Compound  Symmetry  Method  ΔH_f [eV/atom]  measured
Li₂O  Fddd, No. 70  DFT (r2SCAN)  -1.6  Li2O (fluorite type, Fm-3m): formation enthalpy -142.4 kcal/mol (298 K)
Tm₄FeVO₁₀  P1, No. 1  r2SCAN+U  -3.4  -
YTi₄N₅  P1, No. 1  DFT (r2SCAN)  -1.9  -
Fe₄GeO₈  P6̄m2, No. 187  r2SCAN+U  -1.5  -